lithium gallium ditelluride (No. 156); revTPSS (remark: doubtful: it includes the strain energy of another functional's geometry); ΔE$_{f}$ -0.3 eV per atom